First-principles data

harmonic transition-state theory on optB88-vdW//rev-vdW-DF2 run on Ir(cod)(Cp)* → Ir(cyclo-CCH2CH2CHCHCH2CH2CH)(Cp)* + H* step on Ir(111), cod: 1,5-cyclooctadiene (remark: the same calculation in rev-vdW-DF2 missed its lab check on barriers; an adsorbate's ring lies on the surface, and has nearly left its metal) finished: log10 kb (s⁻¹ per site, unit coverages) at 300 °C = -13.2
harmonic transition-state theory on RPBE//rev-vdW-DF2 run on bond scission of adsorbed SiH2 that gives SiH* and H* on rhodium (100) (remark: no saddle, as the path falls straight to the products; a reactant or product has no intact minimum) finished: log10 kb (s⁻¹ per site, unit coverages) at 300 °C = -0.2
harmonic transition-state theory on r2SCAN+rVV10//rev-vdW-DF2 run on BH3* → BH2* + H* on acac-precovered Mo(110) (2.3 acac/nm²), 1.75 nm² cell, acac: acetylacetonate (remark: the same calculation in rev-vdW-DF2 missed its lab check on clean surfaces' barriers; the layer rearranges into a higher form than its reference, and a lower one may exist; the layer has a lower arrangement that the search missed; the barrier may be too high, as the path starts above the reactants' lowest state) finished: log10 kb (s⁻¹ per site, unit coverages) at 300 °C = 7.8
harmonic transition-state theory on r2SCAN+rVV10//rev-vdW-DF2 run on the reaction Ru(C2H5)Cp(CO)2* + O* → Ru(cyclo[CCHCHCHCH])(C2H5)(CO)2* + OH* on Ru(10-15) (remark: the same calculation in rev-vdW-DF2 missed its lab check on barriers; an adsorbate's ring lies on the surface, and has nearly left its metal) finished: log10 kb (s⁻¹ per site, unit coverages) at 300 °C = -12.0